Calculated properties

At the r²SCAN level, the IrSr/a-Al2O3 interface (remark: a learned potential made the glass) shows a metal work function after separation from the dielectric of 2.484 eV and an unrelaxed Wad of 1.644 J m⁻².
According to r²SCAN, the PbTi/a-ZrO2 interface (remark: a learned potential made the glass) has a metal work function after separation from the dielectric of 3.667 eV and an unrelaxed Wad of 1.378 J m⁻².
At the r²SCAN level, the largely disordered Cu3Nb/a-ZrO2 interface, interfacial oxygen 7 nm⁻² (remark: a learned potential made the glass) shows a metal work function after separation from the dielectric of 5.024 eV.
At the r²SCAN level, the crystalline Hf3TiC4/a-ZrO2 interface, interfacial oxygen 2 nm⁻² (remark: a learned potential made the glass) shows a metal work function after separation from the dielectric of 4.677 eV and an unrelaxed Wad of 4.606 J m⁻².
According to r²SCAN, the crystalline Ti3NbN4/a-Al2O3 interface, interfacial oxygen 2 nm⁻² (remark: a learned potential made the glass) has a metal work function after separation from the dielectric of 4.521 eV and an unrelaxed Wad of 2.519 J m⁻².
At the r²SCAN level, crystalline TiWC2 on amorphous HfO2 with 7 O/nm² between them (remark: a learned potential made the glass) shows a metal work function after separation from the dielectric of 5.401 eV.
At the r²SCAN level, the crystalline PtTa/a-ZrO2 interface, interfacial oxygen 7 nm⁻² (remark: a learned potential made the glass) shows a metal work function after separation from the dielectric of 5.826 eV and an unrelaxed Wad of 3.748 J m⁻².
At the r²SCAN level, the crystalline MoC/a-ZrO2 interface, interfacial oxygen 7 nm⁻² (remark: a learned potential made the glass) shows a metal work function after separation from the dielectric of 5.760 eV.
According to r²SCAN, crystalline Ta3Al on amorphous Al2O3 (remark: a learned potential made the glass) has a metal work function after separation from the dielectric of 4.493 eV and an unrelaxed Wad of 3.130 J m⁻².
At the r²SCAN level, the largely disordered Sr3Pt/a-HfO2 interface, interfacial oxygen 2 nm⁻² (remark: a learned potential made the glass) shows a metal work function after separation from the dielectric of 2.890 eV and an unrelaxed Wad of 2.969 J m⁻².
According to r²SCAN, the crystalline HfYC2/a-Al2O3 interface (remark: a learned potential made the glass) has a metal work function after separation from the dielectric of 4.193 eV and an unrelaxed Wad of 3.816 J m⁻².
According to r²SCAN, the crystalline WZrN2/a-ZrO2 interface, interfacial oxygen 4.5 nm⁻² (remark: a learned potential made the glass) has a metal work function after separation from the dielectric of 5.210 eV.
According to r²SCAN, Ni3Co on amorphous ZrO2 (remark: a learned potential made the glass) has a metal work function after separation from the dielectric of 4.387 eV and an unrelaxed Wad of 1.868 J m⁻².
At the r²SCAN level, the crystalline Ag3Pt/a-ZrO2 interface (remark: a learned potential made the glass) shows a metal work function after separation from the dielectric of 4.685 eV and an unrelaxed Wad of 0.641 J m⁻².
According to r²SCAN, largely disordered HfLa on amorphous ZrO2 (remark: a learned potential made the glass) has a metal work function after separation from the dielectric of 2.983 eV and an unrelaxed Wad of 4.446 J m⁻².
According to r²SCAN, the crystalline TaN/a-HfO2 interface, interfacial oxygen 2 nm⁻² (remark: a learned potential made the glass) has a metal work function after separation from the dielectric of 5.780 eV and an unrelaxed Wad of 2.310 J m⁻².
According to r²SCAN, the crystalline Hf3VC4/a-HfO2 interface, interfacial oxygen 7 nm⁻² (remark: a learned potential made the glass) has a metal work function after separation from the dielectric of 5.174 eV.
At the r²SCAN level, the MoSc/a-ZrO2 interface (remark: a learned potential made the glass) shows a metal work function after separation from the dielectric of 3.206 eV and an unrelaxed Wad of 4.430 J m⁻².
According to r²SCAN, the crystalline Au3Ir/a-Al2O3 interface, interfacial oxygen 2 nm⁻² (remark: a learned potential made the glass) has a metal work function after separation from the dielectric of 5.870 eV and an unrelaxed Wad of 1.464 J m⁻².
At the r²SCAN level, the crystalline Mo3TiN4/a-ZrO2 interface, interfacial oxygen 2 nm⁻² (remark: a learned potential made the glass) shows a metal work function after separation from the dielectric of 4.821 eV and an unrelaxed Wad of 3.477 J m⁻².
According to r²SCAN, crystalline TiAlN2 on amorphous Al2O3 (remark: a learned potential made the glass) has a metal work function after separation from the dielectric of 2.443 eV and an unrelaxed Wad of 1.556 J m⁻².
According to r²SCAN, the largely disordered AlZn/a-ZrO2 interface, interfacial oxygen 7 nm⁻² (remark: a learned potential made the glass) has a metal work function after separation from the dielectric of 5.002 eV.
At the r²SCAN level, the largely disordered Hf3Cu/a-HfO2 interface (remark: a learned potential made the glass) shows a metal work function after separation from the dielectric of 3.658 eV and an unrelaxed Wad of 3.806 J m⁻².
According to r²SCAN, the crystalline NbTi/a-HfO2 interface, interfacial oxygen 2 nm⁻² (remark: a learned potential made the glass) has a metal work function after separation from the dielectric of 4.233 eV and an unrelaxed Wad of 3.393 J m⁻².